MACE-MPA-0+D3(BJ) (machine-learned potential) predicts that MoS2Te2W (#187) (+1.5% biaxial strain in the (0001) plane) has a strain energy of 4.936 meV/atom and an average in-plane normal stress (+ tensile, − compressive) of 2.490 GPa.

DFT-PBEsol gives CoNi2Pd3Si3 (#119) a formation energy of -0.17 eV atom⁻¹.

HSE03 predicts that a two-dimensional (2D) nanosheet of Sb2Te3 (+1.5% biaxial strain in its plane) has a calculated E_g of 0.79 eV.

DFT-r2SCAN predicts that Bi2MnV (#164) has a magnetic moment of 1.53 Bohr magnetons per atom.